Calculated properties

Formula; Functional; Reaction barrier measured from the adsorbed reactant [eV]; Apparent activation energy relative to the gas-phase reactant [eV]
reaction Ru(C2H5)Cp(CO)2* → Ru(cyclo[CCHCHCHCH])(C2H5)(CO)2* + H* on Ru(10-11); RPBE//rev-vdW-DF2; 0.51; -0.18